crystal	symmetry	case	method	remark	result
elementary step RuO(OH)(ads) + H(ads) → RuO(ads) + H2O(ads) on the Al-terminated (100) surface of RuAl	-	-	harmonic transition-state theory on rev-vdW-DF2	this method missed its lab check on barriers; a lower path, on which other bonds change too, may exist; a lower minimum than the products' lies just after the saddle; only an estimate, as no saddle converged	lg(k_rev/s⁻¹) at 300 °C, site-normalised, unit coverages 13.0
α-cristobalite SiO2(101) with 4.9 single silanols per nm²	-	reaction O-AlMe2* + NH3 → O-AlMe(NH2)* + CH4 (co-reactant's ligand exchange; following O-H* + AlMe3 → O-AlMe2* + CH4; the grafted Al is bonded to one O and one OH of the surface), 1.63 nm² cell	HSE06-D3(BJ)//r²SCAN+rVV10	r2SCAN+rVV10 missed its lab check on barriers	surface reaction barrier from the adsorbed reactant, E_act 0.94 eV; apparent barrier referenced to separated reactants -0.10 eV; reverse barrier from the adsorbed products 0.49 eV
silicon carbide (SiC)	F-43m, cubic	(111) coherent twin boundary, ortho-twin, ε∥ = −2% (biaxial)	HSE06 on r²SCAN geometries	-	electron potential energy discontinuity at the fault, positive if higher on the cation-face side 0.110 eV
Cl-terminated Si(100)-(2×1), one Cl per surface dimer atom	-	SiCl4 adsorbed, lateral cell area 1.18 nm², under 10 Pa of gas	transition-state theory on rev-vdW-DF2//r²SCAN+rVV10	not checked against measurements	base-10 logarithm of the equilibrium fractional coverage of the intact adsorbate at 250 °C, without reactions -10.0